Calculated properties

SCAN predicts that Hf3In5 (space group Pmmm, no. 47) (remark: doubtful: it includes the strain energy of another functional's geometry) has a formation energy per atom of -0.3 eV per atom.
MACE-MPA-0 (machine-learned potential) gives SrHg2InBi (space group C2/m, no. 12) (+1% biaxial strain parallel to (010)) a volume of 31 Å³ per atom.
DD-PBE0 predicts that C32H34N2O2S2 (space group P-1) (at 1.5 GPa) has a theoretical band-gap energy of 1.9 eV.
SCAN gives CsKPH5 (space group Cm, no. 8) a volume of 19 Å³ per atom.
r2SCAN meta-GGA gives IrB (space group Cmcm) (-1.5% biaxial strain in the (010) plane) a longest B bond length in the first coordination shell of 2.282 Å and a relative change in the (010) interplanar spacing of 1.287 %.
rev-vdW-DF2 gives W2MoVTe8 (space group P3m1, no. 156) (+1.5% biaxial strain in (0001), no Poisson relaxation) a magnetic moment of 0.1 μB per atom.
DFT (PBEsol) gives α-tantalum hemicarbide a mean density of states in a window of roughly ±0.2 eV centred on E_F of 0.237 states/eV per atom, a Fermi velocity averaged over the Fermi surface of 4.457 10⁵ m/s, a Hill-averaged shear modulus G_H of 148.2 GPa, an isotropic Young's modulus in the Voigt–Reuss–Hill (VRH) scheme of 376.3 GPa, a second-order elastic constant C11 of 495.0 GPa and a second-order elastic constant C12 of 168.8 GPa.
DFT (PBEsol) predicts that Sn3Si5C6Ge2 (space group P3m1, no. 156) (+1.6% biaxial strain parallel to (0001)) has a mean density of states in a window of roughly ±0.4 eV centred on E_F of 0.128 states/eV per atom.
DFT (PBEsol) predicts that ordered Ba0.5Sr0.5O (space group P-6m2, no. 187) (under uniaxial strain of +2% in the [11-20] direction, other dimensions fixed) has a theoretical minimum direct band gap of 2.826 eV.
HSE06 hybrid DFT predicts that Hf4GaGeSi2 (space group P-6m2, no. 187) has a theoretical band-gap energy of 0.0 eV.
HSE06 hybrid DFT gives Co3AgAl4 (space group P3m1, no. 156) (with the lattice vectors of Co3CuAl4) a mean density of states in a window of roughly ±0.2 eV centred on E_F of 0.240 states/eV per atom, a degree of spin polarisation around E_F of 18.98 % and a largest local spin magnetic moment μ_spin of 1.941 Bohr magnetons.
r2SCAN meta-GGA predicts that Be2ZnCd2SSe4 (space group Cc, no. 9) (58% unlike-species pairs, P1 ordering) has a volume of 22 Å³ per atom.